{"formula": "TiPd9Al2", "sg": "P4/mmm, #123", "xc": "r2SCAN-L", "density of states within about 0.4 eV of the Fermi level [states/eV per atom]": 0.623}
{"formula": "ordered Mg0.5Cd0.5S", "sg": "P-4m2, #115", "case": "Au_{Mg} center, 1 of 8 replaced", "xc": "HSE", "calculated widest gap near the Fermi level [eV]": 1.390, "calculated gap between filled and empty levels [eV]": 0.900, "net spin moment of the cell [μB]": 1, "largest spin moment on one atom [μB]": 0.333}
{"formula": "ordered Mg3Pd4Sb0.5As0.5", "sg": "P2/m, #10", "xc": "PET-OMAD-S (machine-learned potential)", "transverse speed of sound in a polycrystal [km/s]": 1.873, "elastic Debye temperature [K]": 251.0}
{"formula": "Hf2TiSiC4", "sg": "P3m1, #156", "case": "Ta_{Ti} center, 1 of 4 replaced", "xc": "MS-B86bl", "remark": "doubtful", "net spin moment of the cell [μB]": 0.253, "largest spin moment on one atom [μB]": 0.023}